DFT results

monoclinic Na3Np2VN6 (No. 12) by DFT-r2SCAN → nearest-neighbour bond length d(V–N) 2.14 Å, nearest-neighbour bond length d(Np–N) 2.18 Å, nearest-neighbour bond length d(Na–N) 2.53 Å
orthorhombic Ti8WSb2 (No. 71) by DFT-r2SCAN → nearest-neighbour bond length d(Ti–W) 2.51 Å, minimum Ti–Ti interatomic distance 2.77 Å, nearest-neighbour bond length d(Ti–Sb) 2.83 Å
La2Co2Rh3B4 (Fmmm) by DFT-r2SCAN → nearest-neighbour bond length d(Co–B) 2.01 Å, nearest-neighbour bond length d(Rh–B) 2.18 Å, nearest-neighbour bond length d(La–B) 2.88 Å
tetragonal Ti3Mn2In (No. 123) by DFT-r2SCAN → nearest-neighbour bond length d(Ti–Mn) 2.51 Å, nearest-neighbour bond length d(Ti–In) 2.95 Å
tetragonal LaMg6Ge2 (No. 123) by DFT-r2SCAN → minimum Ge–Ge interatomic distance 2.53 Å, nearest-neighbour bond length d(Mg–Ge) 2.75 Å, minimum Mg–Mg interatomic distance 3.09 Å, nearest-neighbour bond length d(La–Ge) 3.34 Å
tetragonal CdMnIn4S8 (No. 81) by r2SCAN+rVV10 → nearest-neighbour bond length d(Mn–S) 2.42 Å, nearest-neighbour bond length d(In–S) 2.47 Å, nearest-neighbour bond length d(Cd–S) 2.53 Å
rhombohedral KTlI2 (No. 166) by r2SCAN+rVV10 → nearest-neighbour bond length d(K–I) 3.49 Å, nearest-neighbour bond length d(Tl–I) 3.50 Å
monoclinic Al2Te3 (No. 9) by r2SCAN+rVV10 → nearest-neighbour bond length d(Al–Te) 2.55 Å
orthorhombic Ti4Sb (No. 74) by DFT-r2SCAN → minimum Ti–Ti interatomic distance 2.66 Å, nearest-neighbour bond length d(Ti–Sb) 2.79 Å
orthorhombic LaPdSb3 (No. 57) by r2SCAN+rVV10 → nearest-neighbour bond length d(Pd–Sb) 2.68 Å, minimum Sb–Sb interatomic distance 3.01 Å, nearest-neighbour bond length d(La–Sb) 3.29 Å
Sr2La2CuMnO8 (Pmmm) by r2SCAN+U → nearest-neighbour bond length d(Cu–O) 1.92 Å, nearest-neighbour bond length d(Mn–O) 1.92 Å, nearest-neighbour bond length d(La–O) 2.35 Å, nearest-neighbour bond length d(Sr–O) 2.42 Å
tetragonal Cu4AuZn5 (No. 123) by DFT-r2SCAN → nearest-neighbour bond length d(Cu–Zn) 2.53 Å, nearest-neighbour bond length d(Au–Zn) 2.73 Å
tetragonal Cu3Ag5 (No. 99) by DFT-r2SCAN → minimum Cu–Cu interatomic distance 2.46 Å, nearest-neighbour bond length d(Cu–Ag) 2.69 Å, minimum Ag–Ag interatomic distance 2.86 Å
Pd4Sn3 (I4/mmm) by DFT-r2SCAN → nearest-neighbour bond length d(Pd–Sn) 2.73 Å
hexagonal LaMoGe3 (No. 194) by DFT-r2SCAN → minimum Ge–Ge interatomic distance 2.55 Å, nearest-neighbour bond length d(Mo–Ge) 2.60 Å, nearest-neighbour bond length d(La–Ge) 3.16 Å
Ba2(C2O4)2·7H2O (C2/c) by r2SCAN+rVV10 → nearest-neighbour bond length d(H–O) 0.97 Å, nearest-neighbour bond length d(C–O) 1.25 Å, nearest-neighbour bond length d(Ba–O) 2.79 Å
CaRh3Zn2 (P6/mmm) by DFT-r2SCAN → nearest-neighbour bond length d(Rh–Zn) 2.53 Å, nearest-neighbour bond length d(Ca–Zn) 3.12 Å
Ni2CoNpO8 (Cmmm) by r2SCAN+U → nearest-neighbour bond length d(Co–O) 1.85 Å, nearest-neighbour bond length d(Ni–O) 1.94 Å, nearest-neighbour bond length d(Np–O) 1.98 Å
orthorhombic MnRh4Al3 (No. 47) by DFT-r2SCAN → nearest-neighbour bond length d(Rh–Al) 2.54 Å, nearest-neighbour bond length d(Mn–Rh) 2.59 Å
hexagonal BaInGa (No. 187) by DFT-r2SCAN → nearest-neighbour bond length d(In–Ga) 2.69 Å, nearest-neighbour bond length d(Ba–In) 3.75 Å
hexagonal Y7Ir3 (No. 186) by DFT-r2SCAN → nearest-neighbour bond length d(Y–Ir) 2.79 Å
tetragonal TiTa3Mo4 (No. 123) by DFT-r2SCAN → nearest-neighbour bond length d(Ta–Mo) 2.77 Å, nearest-neighbour bond length d(Ti–Mo) 2.77 Å
triclinic C6H10Ag2I2N2S2 (No. 2) by r2SCAN+rVV10 → nearest-neighbour bond length d(C–H) 1.09 Å, nearest-neighbour bond length d(C–N) 1.32 Å, nearest-neighbour bond length d(C–S) 1.68 Å, nearest-neighbour bond length d(Ag–S) 2.60 Å, nearest-neighbour bond length d(Ag–I) 2.77 Å
tetragonal Zr2Ag (No. 129) by DFT-r2SCAN → minimum Ag–Ag interatomic distance 2.84 Å, nearest-neighbour bond length d(Zr–Ag) 2.93 Å, minimum Zr–Zr interatomic distance 3.12 Å
C13H15AlN2 (P-1) by r2SCAN+rVV10 → nearest-neighbour bond length d(H–C) 1.08 Å, nearest-neighbour bond length d(N–C) 1.35 Å, nearest-neighbour bond length d(N–Al) 1.91 Å
tetragonal Y8SnBi5 (No. 82) by r2SCAN+rVV10 → nearest-neighbour bond length d(Y–Sn) 3.08 Å, nearest-neighbour bond length d(Y–Bi) 3.13 Å
tetragonal MoNi6Cu (No. 123) by DFT-r2SCAN → nearest-neighbour bond length d(Ni–Cu) 2.49 Å, minimum Ni–Ni interatomic distance 2.49 Å, nearest-neighbour bond length d(Mo–Ni) 2.50 Å
rhombohedral Cu3Ni3Te8 (No. 166) by DFT-r2SCAN → nearest-neighbour bond length d(Cu–Te) 2.53 Å, nearest-neighbour bond length d(Ni–Te) 2.59 Å
orthorhombic Ti3Pd2Cu (No. 65) by DFT-r2SCAN → nearest-neighbour bond length d(Ti–Cu) 2.74 Å, nearest-neighbour bond length d(Ti–Pd) 2.74 Å
tetragonal CaRh2GeSi (No. 129) by DFT-r2SCAN → nearest-neighbour bond length d(Rh–Si) 2.36 Å, nearest-neighbour bond length d(Rh–Ge) 2.49 Å, nearest-neighbour bond length d(Ca–Rh) 3.16 Å
hexagonal Ti4AuGaC2 (No. 187) by DFT-r2SCAN → nearest-neighbour bond length d(Ti–C) 2.11 Å, nearest-neighbour bond length d(Ti–Ga) 2.82 Å, nearest-neighbour bond length d(Ti–Au) 2.86 Å
trigonal CaMnTeO6 (No. 163) by r2SCAN+U → nearest-neighbour bond length d(Mn–O) 1.91 Å, nearest-neighbour bond length d(Te–O) 1.93 Å, nearest-neighbour bond length d(Ca–O) 2.38 Å